Calculated properties

La2ZrFe9 (space group R-3m, rhombohedral); DFT (r2SCAN); plasma frequency: 3.18 eV; rms Fermi velocity: 2.75 ×10⁵ m/s; resistivity times mean free path: 15.4 ×10⁻¹⁶ Ω m²; lowest plasma frequency: 2.92 eV; highest plasma frequency: 3.30 eV; resistivity times mean free path along best axis: 13.3 ×10⁻¹⁶ Ω m²
CsBaHgF6 (space group Imma, orthorhombic); DFT (r2SCAN); electrons per atom (filled shells, F 2p): 5.7; band centre from the valence band top (filled shells, F 2p): -1.82 eV
Si2TeSe3 (space group Cm, monoclinic); r2SCAN + SOC; valence spin splitting: 1 meV; conduction spin splitting: 1 meV
Ta2VAu2 (space group I4/mmm, tetragonal); DFT (r2SCAN); formation energy: -0.15 eV per atom
CuSiF6·4H2O (space group P21/c); r2SCAN+U+rVV10; nearest neighbours (H–O): 0.98 Å; nearest neighbours (Si–F): 1.67 Å; nearest neighbours (H–F): 1.70 Å; nearest neighbours (Cu–O): 1.96 Å
Ba5Au2O2 (space group C2/m); r2SCAN+rVV10; nearest neighbours (Ba–O): 2.48 Å; nearest neighbours (Ba–Au): 3.23 Å
Sc2Cu3Ag (space group P4mm, tetragonal); DFT (r2SCAN); states at the Fermi level: 0.35 per eV per atom
La6Ag2Al (space group Immm, orthorhombic); DFT (r2SCAN); magnetic moment: 0.04 μB per atom
Sr4MnPdO8 (space group Cmmm, orthorhombic); r2SCAN+U; electrons per atom (filled shells, Mn 3d): 4.8; band centre from the Fermi level (filled shells, Mn 3d): -3.99 eV; electrons per atom (filled shells, Pd 4d): 7.8; band centre from the Fermi level (filled shells, Pd 4d): -3.99 eV; electrons per atom (filled shells, O 2p): 5.1; band centre from the Fermi level (filled shells, O 2p): -2.04 eV
Ho3Co11B4 (space group P6/mmm, hexagonal); DFT (r2SCAN); volume: 11.7 Å³ per atom
YSc2As3 (space group P-3m1, trigonal); DFT (r2SCAN); volume: 21.9 Å³ per atom
Fe12N5 (space group P-31m, trigonal); DFT (r2SCAN); electrons per atom (filled shells, Fe 3d): 6.6; band centre from the Fermi level (filled shells, Fe 3d): -3.13 eV; electrons per atom (filled shells, N 2p): 4.4; band centre from the Fermi level (filled shells, N 2p): -6.56 eV